Compound & System & Method & Remark & Result \\
\hline
gaseous BCl2(OSiMe3)⁺ & doublet, cation of: dichloro(trimethylsiloxy)borane & ωB97X-D3(BJ) & - & minimum center–ligand bond length r(B–Cl) 1.720 Å; longest center-to-ligand B–Cl distance 1.751 Å; internuclear separation R(B–O) 1.374 Å; Cl–B–Cl angle 122 °; θ_Cl-B-O 119 ° \\
gaseous BCl3(thf)⁺ & doublet, cation of: trichloro(tetrahydrofuran)boron & ωB97X-D3(BJ) & - & minimum center–ligand bond length r(B–Cl) 1.749 Å; longest center-to-ligand B–Cl distance 1.904 Å; internuclear separation R(B–O) 1.471 Å; smallest Cl–B–Cl valence angle 84 °; θ$_{max}$(Cl–B–Cl) 117 °; smallest Cl–B–O bond angle 111 ° \\
gaseous BCl2(acac)⁻ & doublet, anion of: (acetylacetonato)dichloroborane & ωB97X-D3(BJ) & - & minimum center–ligand bond length r(B–Cl) 1.869 Å; longest center-to-ligand B–Cl distance 1.929 Å; center-to-ligand B-O separation 1.448 Å; Cl–B–Cl angle 108 °; smallest Cl–B–O bond angle 108 °; ∠(Cl–B–O)_max 109 ° \\
gaseous BCl2(OSiH3) & name: dichloro(siloxy)borane & ωB97X-D3(BJ) & - & minimum center–ligand bond length r(B–Cl) 1.752 Å; longest center-to-ligand B–Cl distance 1.767 Å; internuclear separation R(B–O) 1.336 Å; Cl–B–Cl angle 119 °; smallest Cl–B–O bond angle 120 °; ∠(Cl–B–O)_max 121 ° \\
gaseous BCl2(NHtBu)⁻ & doublet, anion of: (tert-butylamino)dichloroborane & ωB97X-D3(BJ) & the ion is at best metastable & minimum center–ligand bond length r(B–Cl) 1.868 Å; longest center-to-ligand B–Cl distance 1.951 Å; internuclear separation R(B–N) 1.464 Å; Cl–B–Cl angle 109 °; smallest Cl–B–N bond angle 110 °; ∠(Cl–B–N)_max 117 ° \\